Calculated properties

CF2 adsorbed on the W(110) surface / RPBE//rev-vdW-DF2 (remark: the same calculation in rev-vdW-DF2 missed its lab check; some starts fell apart, so it may be short-lived) / formation energy w.r.t. HF(g) + CH4(g) + H2(g): 2.91 eV
non-crystalline In–Ga–Zn oxide with [In]:[Ga]:[Zn] = 2:1:3, In atom (neighbours O at 2.08, 2.13, 2.13, 2.15 and 2.33 Å; nearest metal Zn at 2.99 Å; 5.32 Å from the defect) at an O vacancy (charge +1; the missing O was bonded to 2 In, 1 Ga and 1 Zn; nearest metals In at 1.9 Å, Zn at 2.2 Å, Ga at 2.3 Å, In at 2.8 Å and Zn at 3.7 Å) / DFT (r2SCAN) (remark: a learned potential made the glass; this form is never the stable one in HSE06) / integrated s spin density within the atom's PAW sphere: 0.002 electrons / p-orbital spin population in the atom's PAW sphere: 0.001 electrons / l = 2 spin population in the atom's PAW augmentation sphere: 0.000 electrons
α-AlF3(01-12) + 1 AlF3, reaction Al* + 3 F* + 3 H(Me2amd)(g) → Al(Me2amd)3(g) + 3 HF(g) (Me2amd = N,N'-dimethylacetamidinate) at the added Al atom (originally bonded to 5 F), cell area 1.92 nm² / ωB97M-V//r2SCAN+rVV10 (remark: r2SCAN+rVV10 missed its lab check on which materials etch) / overall energy of reaction per atom etched: 4.26 eV
isolated system of one neutral indium atom and one neutral antimony atom, lowest-energy state found, with respect to the isolated atoms / scalar-relativistic r2SCAN (remark: not checked against measurements) / interaction energy at a separation of 0.8 Å: 708.3 eV / interaction energy at a separation of 0.9 Å: 452.8 eV / interaction energy at a separation of 1 Å: 288.1 eV / interaction energy at a separation of 1.1 Å: 182.7 eV / interaction energy at a separation of 1.2 Å: 116.5 eV / interaction energy at a separation of 1.3 Å: 74.95 eV
tetragonal titanium monoaluminide (TiAl) (P4/mmm), hydrogen trapped by the titanium vacancy, H neighboring 3 Ti and 2 Al, vacancy creation included, reference states: H2(g) for added H, elemental titanium for removed Ti / PBEsol on rescaled r2SCAN geometries (remark: not checked against measurements; run without spin, though r2SCAN would give the crystal moments) / solution energy E_sol excluding zero-point energy: 1.50 eV / heat of solution with the ZPE correction calculated in r2SCAN: 1.54 eV
CH3CHCH3 on Si-terminated NiSi2(111) / rev-vdW-DF2 / minimum bond length from adsorbed-species carbon to surface silicon: 1.93 Å / intra-adsorbate C–C bond length: 1.53 Å
cubic Y2O3 (Ia-3), vacancy of Y, charge +1, spin 1, on the Y site with 6 O at a mean 2.28 Å, about C1 symmetry / r2SCAN on HSE06 geometries (remark: the state is in doubt) / integrated spin density summed over all O sites: 2.03 electrons / integrated spin density summed over all Y sites: -0.03 electrons
wurtzite Al0.75Sc0.25N with Mg on 4.17% of the cation sites and Hf on 4.17% of the cation sites, stress-free, one quasi-random Al32Sc12Hf2Mg2N48 cell / hybrid DFT (HSE06) (remark: the same calculation in r2SCAN+rVV10 missed its lab check) / optical dielectric constant normal to the c-axis: 4.70 / ε∞,∥: 4.92
non-crystalline HfO2 with 6.7 surface OH groups per square nanometer, reaction O-H* + Hf(NEtMe)4 → O-Hf(NEtMe)3* + HNEtMe (Hf(NEtMe)4 = tetrakis(ethylmethylamido)hafnium) at a full inhibitor layer of (dimethylamino)trimethylsilane (bound by SiMe3(NMe2) + H* → SiC3H9* + C2H7N; 2.5 per nm²), supercell area of 1.19 nm² / ωB97M-V//r2SCAN+rVV10 (remark: not checked against measurements; a surface atom is drawn up, over an unknown barrier; from a constrained structure, not a true saddle; one patch of a glass that a learned potential made; the top may be a constrained point on the way into the layer) / apparent barrier (transition state vs. separated reactants): 0.58 eV / energy barrier with respect to the adsorbed state: 1.71 eV / ETS(inhibited) − ETS(uninhibited), each at its best site: 2.83 eV
non-crystalline In–Ga–Zn oxide with [In]:[Ga]:[Zn] = 1:2:1, O atom (bonded to 2 In and 2 Ga; 2.53 Å from the defect) at interstitial H (charge -1; as H on metal; nearest metals Zn at 1.6 Å, Ga at 1.8 Å, In at 3.1 Å, Ga at 3.2 Å and Ga at 3.2 Å) / DFT (r2SCAN) (remark: not checked against measurements; a learned potential made the glass; usually not the lowest form at this charge; without the cell's charged background, about 0.2 eV higher per unit of positive charge; with the core hole its sign may differ) / initial-state ΔBE(O 1s) vs. the O mean in the defect-free film: -0.39 eV / initial-state ΔBE(O 1s) vs. the same atom without the defect: -0.27 eV
trigonal tantalum heminitride (Ta2N) (P-31m), vacancy-assisted Ag migration, Ta sublattice, paired with V_Ta, rich limits at the elemental references or the onset of spontaneous vacancy formation, other compounds not considered / PBEsol on r2SCAN geometries (remark: the same calculation in r2SCAN missed its lab check; diffusion in real samples may be far faster) / activation energy for diffusion including vacancy formation in the tantalum-rich limit: 6.44 eV / activation energy for diffusion including vacancy formation in the nitrogen-rich limit: 4.85 eV
HfI4/fluorinated α-Al2O3(0001) (15.3 bridging F nm⁻²), associative (non-dissociative) adsorption at 0.73 nm⁻² / r2SCAN+rVV10 / surface deformation energy: 0.00 eV / adsorbate strain energy (distortion/interaction analysis): 0.00 eV / adsorbate-slab interaction energy, excluding deformation energies: -0.46 eV / nonlocal correlation contribution to the adsorption energy (dispersion): -0.40 eV / zero-point energy change upon adsorption (ΔZPE): 0.01 eV / ω_max of the adsorbate (harmonic): 218 1/cm
pristine C54-TiSi2(001), reaction MoF6 → MoF5* + F* (with further changes of bonds), supercell area of 1.57 nm² / optB88-vdW//r2SCAN+rVV10 (remark: not checked against measurements; other bonds change too; the slab has a lower form) / reaction energy with the products still adsorbed, referenced to the separated reactants: -4.94 eV
cubic rhodium aluminide (RhAl) (Pm-3m), freestanding 0.63-nm-thick (110)-oriented thin film, 3-atomic-layer slab, ordered Cl adsorption on the top side at a coverage of 8 × 10¹⁴ atoms/cm² / PBEsol on rescaled r2SCAN geometries / N(EF) per atom of the conductor: 0.411 states/(eV atom)
SiN* → N* + Si* on Ir(111) / r2SCAN+rVV10//rev-vdW-DF2 (remark: not checked against measurements) / reaction energy at infinite separation of the adsorbed species: -0.79 eV
gas-phase ion-pair formation e⁻ + GaCpMe → GaMe⁺ + Cp⁻ + e⁻ / B2GP-PLYP-D3(BJ)//ωB97X-D3(BJ) (remark: not checked against measurements) / 0 K thermochemical threshold energy: 7.25 eV
the gas-phase ion-pair formation e⁻ + Si2H5Cl → SiH2ClSiH2⁺ (rearranged) + H⁻ + e⁻, parent molecule: chlorodisilane / B2GP-PLYP-D3(BJ)//ωB97X-D3(BJ) (remark: not checked against measurements) / 0 K thermochemical threshold energy: 10.39 eV
InGaZnO4 (amorphous, quench rate = 3 K/ps), Ga atom (bonded to 4 O; 3.91 Å from the defect) at an O vacancy holding one H (charge -1; as H on metal; the missing O was bonded to 1 In and 2 Ga; nearest metals Ga at 1.6 Å, In at 1.6 Å, Ga at 2.2 Å, In at 3.1 Å and Ga at 3.6 Å) / HSE06 on r2SCAN geometries (remark: such values missed their lab check; a learned potential made the glass; metals trap two of the electrons, and in HSE06 such forms are almost never as stable as charge +1) / ⁷¹Ga C_Q: 26.8 MHz
bare (100) face of TiN, reaction [CH3O]* + Ru(PhEt)(Et-chd) → [CH3O]Ru(PhEt)* + Et-chd (Ru(PhEt)(Et-chd) = (1-ethyl-1,4-cyclohexadiene)(ethylbenzene)ruthenium) at a full inhibitor layer of trimethoxy(propyl)silane (bound by Si(nPr)(OMe)3 → SiC5H13O2* + CH3O*; 1.7 per nm²), 1.78 nm² supercell, gas pressure 10 Pa / transition-state theory on rev-vdW-DF2//r2SCAN+rVV10 (remark: not checked against measurements; a spectator ligand has slipped on or left its metal; the separated products may be too high; with estimated vibrations) / Arrhenius-form activation energy for release of the gaseous product from the surface at 250 °C: 0.63 eV / log10 of the rate coefficient for desorption of the gaseous product in s⁻¹ at 250 °C: 8.4
loss of one H atom from adsorbed CH3CH2CHC to the Rh(211) surface, leaving CH2CH2CHC* and H* / rev-vdW-DF2 (remark: not checked against measurements) / reaction energy at infinite separation of the adsorbed species: -0.09 eV
the aqueous cleavage of the Si-O bond of Si(NH2)2(OH)-OSiH3 (a cluster model of silicon oxynitride) by OH⁻, 3 further explicit waters, etchant at 1 mol/L, associative path / ωB97M-V/SMD//B3LYP-D4 (remark: this method missed its lab check) / ΔE_elec of the reactant complex vs. separated reactants: -73.7 kJ mol⁻¹ / ΔEel(separated reactants → TS1, Si–O formation + H transfer): -23.7 kJ mol⁻¹ / electronic energy ΔE of the addition intermediate referenced to the free reactants: -72.0 kJ mol⁻¹ / second-step (Si–O bond scission) transition-state electronic energy relative to the reactants at infinite separation: -46.4 kJ mol⁻¹ / Eel(product complex) − Eel(separated reactants): -74.3 kJ mol⁻¹
Al2Ca (Fd-3m), Al on Ca's site paired with one Ca vacancy / r2SCAN + transition-state theory with r2SCAN vibrations (remark: this method missed its lab check on diffusion in compounds) / base-10 logarithm of the defect diffusivity in cm²/s at 300 °C: -12.6
alpha-gallium mononitride, nitrogen–gallium divacancy, spin-polarized, total moment 2 μB at charge state +2 and 1 μB at charge state +1 / DFT (r2SCAN) (remark: such values missed their lab check) / PL band width W(0 K) for electron capture by the +2 state: 0.31 eV
otherwise H-covered 4H-SiC(000-1) with bilayer steps, reaction Al(CH3)3(g) → Al(CH3)2* + CH3* (dissociative adsorption) at two neighbouring atoms of a step's edge (bare Si and bare Si), 2.62 nm² cell / r2SCAN+rVV10 (remark: a structure isn't fully relaxed; its electronic state is in doubt) / ZPE correction to the adsorption energy of the unreacted adsorbed state: 0.00 eV / difference in zero-point energy between the product and the separated reactants (product minus reactants): 0.07 eV
C2H2 on Si-terminated TiSi(210) (b < c < a setting) / optB88-vdW//rev-vdW-DF2 (remark: the same calculation in rev-vdW-DF2 missed its lab check) / Ead (negative = bound): -2.46 eV / ΔEf [CH4(g)/H2(g) reference]: 1.97 eV
wurtzite GaN with Be on 6.25% of the cation sites and compensating vacancies on 2.08% of the N sites, 0 GPa, Ga45Be3N47 quasirandom supercell, single configuration / r2SCAN+rVV10 / effective coordination number of gallium: 3.9 / d_mean(Ga), bond length: 1.938 Å / effective coordination number of beryllium: 3.6 / d_mean(Be), bond length: 1.774 Å / effective coordination number of nitrogen: 3.9 / d_mean(N), bond length: 1.925 Å
complexation equilibrium [SnF2(H2O)4]²⁺ + F⁻ ⇌ [SnF3(H2O)3]⁺ + H2O in water / r2SCAN-D4/SMD//B3LYP-D4 with 12 explicit outer waters (remark: the same calculation in ωB97M-V/SMD missed its lab check; the method's mean absolute error on like measurements is 1.9 log units) / log10 of the complex formation constant at 25 °C: 3.5
gas-phase reaction Si(CH3)3(N(CH3)2) + Si(OCH3)(OSiH3)3 → Si(CH3)3(OSi(OSiH3)3) + N(CH3)3, second reactant: a molecular model of a methoxy group; surface modeled: silica / transition-state theory with Eckart tunneling on r2SCAN-D4//ωB97X-D3(BJ) (remark: not checked against measurements) / log10 k_HPL at 100 °C (k in cm³/molecule/s): -51.9 / log10 k_HPL at 200 °C (k in cm³/molecule/s): -44.8 / log10 k_HPL at 300 °C (k in cm³/molecule/s): -40.0 / log10 k_HPL at 400 °C (k in cm³/molecule/s): -36.7
Si-doped antipolar orthorhombic Pbca ZrO2 with 9.38% of the cation sites occupied by Si, 0 GPa, Zr29Si3O64 quasirandom supercell, single configuration / DFT (LDA) (remark: not checked against measurements) / smallest pseudocubic lattice constant: 4.961 Å / pseudocubic lattice parameter bpc, with apc ≤ bpc ≤ cpc: 5.035 Å / longest pseudocubic axis: 5.154 Å
oxidation of the Si–Si bond in the silicon cluster model SiH2F-SiH3 by HO2⁻ in aqueous solution, with 3 extra water molecules treated explicitly, 1 mol L⁻¹ etchant, oxidation via a multistep mechanism / r2SCAN-D4/SMD//B3LYP-D4 (remark: this method missed its lab check) / relative Gibbs energy of the pre-reactive complex (25 °C, separated reactants as zero): 16.6 kJ mol⁻¹ / free-energy difference at 25 °C (first intermediate, an adduct, minus separated reactants): 8.7 kJ mol⁻¹ / Gibbs energy of the second transition state relative to the separated reactants (Si-O forms and Si-O breaks, 25 °C): 17.1 kJ/mol / second-intermediate free energy referenced to the free reactants (adduct, 25 °C): -33.1 kJ mol⁻¹ / Gibbs energy of the third transition state relative to the separated reactants (Si-O forms, Si-Si breaks and O-O breaks, 25 °C): -35.5 kJ/mol / Gibbs energy ΔG of the post-reactive complex relative to the reactants at infinite separation (25 °C): -546.7 kJ mol⁻¹
one Zr adatom on Stone-Wales-defective free-standing graphene, adsorption site, 72-atom periodic sheet / r2SCAN+rVV10 (remark: the atom heals the defect) / E_vac − EF on the atom's side: 3.60 eV
cubic aluminium (Al) (Fm-3m), Ru replacing Al at the coherent twin interface with (111) twin plane / r2SCAN (VASP) (remark: this method missed its lab check; the reference site may not be converged) / change in fault energy per 1% of sites, estimated for a dilute random solid solution: 8.9 mJ/m²